Simulation summary

Compound	Case	Theory	Remark	Transition-state energy (relative to the separated reactants) [eV]	Activation barrier (from the adsorbed state) [eV]	Shift of the transition-state energy by the inhibitor (inhibited less uninhibited surface, each at its best site) [eV]
a-Si3N4 surface bearing 4.3 NH2 groups and 4.3 NH groups per nm²	reaction N-H* + Ru(tmm)(CO)3 → N-Ru(CO)3(tmm·H)* (Ru(tmm)(CO)3 = tricarbonyl(trimethylenemethane)ruthenium) at a full inhibitor layer of dichlorodimethylsilane (bound by SiMe2Cl2 + H* → SiC2H6Cl* + HCl; 2.6 per nm²), 1.16 nm² cell	optB88-vdW//r2SCAN+rVV10	not checked against measurements; from a constrained structure, not a true saddle; its edge-sharing tetrahedra may be unusually reactive; one patch of a glass that a learned potential made; the slab has a lower form	1.93	2.66	1.80